DFT results

* KLaHf2O6 (Amm2), at 7.5 GPa: HSE06@PBE theoretical lowest direct bandgap 5.501 eV